Rh2As (space group Fm-3m); DFT-r2SCAN; formation energy from the elements: -0.53 eV per atom
orthorhombic FeMnKF₆ (space group #47); r2SCAN+rVV10; formation energy from the elements: -2.87 eV per atom
orthorhombic GaKO₂ (space group #64); DFT-r2SCAN; formation energy from the elements: -2.00 eV per atom
Ti2AsO (space group P63/mmc); DFT-PBE; formation energy from the elements: -1.54 eV per atom
tetragonal MnHf₂B₂ (space group #127); DFT-r2SCAN; formation energy from the elements: -0.64 eV per atom
tetragonal CuEr₂O₄ (space group #139); DFT-r2SCAN; formation energy from the elements: -3.01 eV per atom
orthorhombic CuSr₅F₁₂ (space group #38); DFT-r2SCAN; formation energy from the elements: -3.80 eV per atom
tetragonal CuLaSiSe₄ (space group #82); r2SCAN+rVV10; formation energy from the elements: -1.09 eV per atom
monoclinic TiTh₂ZnP₂N₈ (space group #5); DFT-r2SCAN; formation energy from the elements: -1.24 eV per atom
tetragonal Hg₆MgK (space group #123); DFT-r2SCAN; formation energy from the elements: -0.14 eV per atom
L12-ordered Pt₃Ni; DFT-r2SCAN; formation energy from the elements: -0.09 eV per atom
triclinic Tl₃Li₅Br₁₂ (space group #2); r2SCAN+rVV10; formation energy from the elements: -1.17 eV per atom
cubic BeKAs (space group #198); r2SCAN+rVV10; formation energy from the elements: -0.37 eV per atom
trigonal SeCl₄SO₃ (space group #147); r2SCAN+D4; formation energy from the elements: -0.74 eV per atom
tetragonal Ru₄TaTi₂Si (space group #123); DFT-r2SCAN; formation energy from the elements: -0.76 eV per atom
NiPtCl6 (space group R-3); r2SCAN+rVV10; formation energy from the elements: -0.78 eV per atom
hexagonal Bi₄V₃CsSe (space group #191); DFT-r2SCAN; formation energy from the elements: -0.29 eV per atom
rhombohedral NbLiCl₆ (space group #146); r2SCAN+rVV10; formation energy from the elements: -1.71 eV per atom
rock-salt ScC (space group Fm-3m); DFT-PBE; formation energy from the elements: -0.15 eV per atom
Ba2(OH)4·3H2O (space group Pm); r2SCAN+rVV10; formation energy from the elements: -1.54 eV per atom
tetragonal RbLuO₄ (space group #122); DFT-r2SCAN; formation energy from the elements: -1.96 eV per atom
hexagonal AlPdDy; DFT-PBE; formation energy from the elements: -0.87 eV per atom
cubic HfNdN₂ (space group #227); DFT-PBE; formation energy from the elements: -1.53 eV per atom
tetragonal FeCoCsO₄ (space group #82); DFT-r2SCAN; formation energy from the elements: -1.29 eV per atom